r2SCAN+rVV10 gives iodine pentoxide (I2O5) (P21/c) a change of the mean refractive index with pressure of 42.12 10⁻³ per GPa, a largest stress-optic coefficient of 47.21 per TPa, a largest acousto-optic figure of merit for longitudinal sound of 178.4 10⁻¹⁵ s³/kg and a largest Brillouin figure n⁷p²/ρv of 1907.2 10⁻⁹ m² s/kg.
r2SCAN+rVV10 gives Ba(OH)I (Pnma) a change of the mean refractive index with pressure of 24.91 10⁻³ per GPa, a largest stress-optic coefficient of 10.76 per TPa, a largest acousto-optic figure of merit for longitudinal sound of 25.6 10⁻¹⁵ s³/kg and a largest Brillouin figure n⁷p²/ρv of 302.4 10⁻⁹ m² s/kg.
r2SCAN+rVV10 predicts that tetragonal indium sulfide has a change of the mean refractive index with pressure of -1.01 10⁻³ per GPa, a largest stress-optic coefficient of 26.69 per TPa, a largest acousto-optic figure of merit for longitudinal sound of 2.54 10⁻¹⁵ s³/kg and a largest Brillouin figure n⁷p²/ρv of 13.0 10⁻⁹ m² s/kg.
r2SCAN+rVV10 predicts that silver tetrafluoroaurate (AgAuF4) (C2/m) has a change of the mean refractive index with pressure of 44.30 10⁻³ per GPa, a largest stress-optic coefficient of 181.3 per TPa, a largest acousto-optic figure of merit for longitudinal sound of 485.58 10⁻¹⁵ s³/kg and a largest Brillouin figure n⁷p²/ρv of 7920.4 10⁻⁹ m² s/kg.
r2SCAN+rVV10 predicts that lead(II) oxide (PbO) (C2/c) has a change of the mean refractive index with pressure of 55.46 10⁻³ per GPa, a largest stress-optic coefficient of 57.5 per TPa, a largest acousto-optic figure of merit for longitudinal sound of 241.69 10⁻¹⁵ s³/kg and a largest Brillouin figure n⁷p²/ρv of 1603.5 10⁻⁹ m² s/kg.
r²SCAN predicts that rubidium hexafluorobismuthate (RbBiF6) (R-3) has a change of the mean refractive index with pressure of 26.69 10⁻³ per GPa, a largest stress-optic coefficient of 5.68 per TPa and a largest acousto-optic figure of merit for longitudinal sound of 17.8 10⁻¹⁵ s³/kg.
r2SCAN+rVV10 predicts that fergusonite YNbO4 (C2/c) has a change of the mean refractive index with pressure of 3.21 10⁻³ per GPa, a largest stress-optic coefficient of 10.1 per TPa, a largest acousto-optic figure of merit for longitudinal sound of 2.36 10⁻¹⁵ s³/kg and a largest Brillouin figure n⁷p²/ρv of 208.6 10⁻⁹ m² s/kg.
r2SCAN+rVV10 predicts that Cs2MoSe4 (Pnma) has a change of the mean refractive index with pressure of 100.25 10⁻³ per GPa, a largest stress-optic coefficient of 75.85 per TPa, a largest acousto-optic figure of merit for longitudinal sound of 417.4 10⁻¹⁵ s³/kg and a largest Brillouin figure n⁷p²/ρv of 2062.3 10⁻⁹ m² s/kg.
r2SCAN+rVV10 gives Cs3Ge3BrCl8 (Cm) a change of the mean refractive index with pressure of 150.83 10⁻³ per GPa, a largest stress-optic coefficient of 97.72 per TPa, a largest acousto-optic figure of merit for longitudinal sound of 799 10⁻¹⁵ s³/kg and a largest Brillouin figure n⁷p²/ρv of 7569.7 10⁻⁹ m² s/kg.
r2SCAN+rVV10 predicts that Pb2Bi2SiO4(PO4)2 (I212121) has a change of the mean refractive index with pressure of 11.03 10⁻³ per GPa, a largest stress-optic coefficient of 4.33 per TPa, a largest acousto-optic figure of merit for longitudinal sound of 5.85 10⁻¹⁵ s³/kg and a largest Brillouin figure n⁷p²/ρv of 184 10⁻⁹ m² s/kg.
r2SCAN+rVV10 gives RbNaO (P4/nmm) a change of the mean refractive index with pressure of -0.14 10⁻³ per GPa, a largest stress-optic coefficient of 7.8 per TPa, a largest acousto-optic figure of merit for longitudinal sound of 0.67 10⁻¹⁵ s³/kg and a largest Brillouin figure n⁷p²/ρv of 22.7 10⁻⁹ m² s/kg.
PBEsol gives Cs2LiAlAs2 (Ibam) a change of the mean refractive index with pressure of 34.77 10⁻³ per GPa, a largest stress-optic coefficient of 37.86 per TPa, a largest acousto-optic figure of merit for longitudinal sound of 120.42 10⁻¹⁵ s³/kg and a largest Brillouin figure n⁷p²/ρv of 826.9 10⁻⁹ m² s/kg.
r2SCAN+rVV10 predicts that RbSi4(SeH)3Se7 (P1) has a change of the mean refractive index with pressure of 109.27 10⁻³ per GPa, a largest stress-optic coefficient of 50.07 per TPa, a largest acousto-optic figure of merit for longitudinal sound of 195.4 10⁻¹⁵ s³/kg and a largest Brillouin figure n⁷p²/ρv of 1919.6 10⁻⁹ m² s/kg.
r2SCAN+rVV10 gives Sr2P2Se6 (P21/c) a change of the mean refractive index with pressure of 43.33 10⁻³ per GPa, a largest stress-optic coefficient of 27.61 per TPa, a largest acousto-optic figure of merit for longitudinal sound of 82.4 10⁻¹⁵ s³/kg and a largest Brillouin figure n⁷p²/ρv of 2077.1 10⁻⁹ m² s/kg.
r2SCAN+rVV10 gives ordered Rb0.75K0.25I (Pm-3m) a change of the mean refractive index with pressure of 34.64 10⁻³ per GPa, a largest stress-optic coefficient of 18.7 per TPa, a largest acousto-optic figure of merit for longitudinal sound of 26.25 10⁻¹⁵ s³/kg and a largest Brillouin figure n⁷p²/ρv of 219.8 10⁻⁹ m² s/kg.
r2SCAN+rVV10 predicts that Li2SnSiS4 (Cm) has a change of the mean refractive index with pressure of 54.91 10⁻³ per GPa, a largest stress-optic coefficient of 76.16 per TPa, a largest acousto-optic figure of merit for longitudinal sound of 225.7 10⁻¹⁵ s³/kg and a largest Brillouin figure n⁷p²/ρv of 3898.5 10⁻⁹ m² s/kg.